Simulation summary

formula  space group  theory  formation energy [eV atom⁻¹]
LaFe₂P₂  I4/mmm  DFT (PBEsol)  -1.1
TlCuHfS₃  Cmcm  DFT (r2SCAN)  -1.2
CuC₄N₃  P1̄  r2SCAN+D4  0.5
W₂TcAsSe₅  Cm  optB86b-vdW  -0.4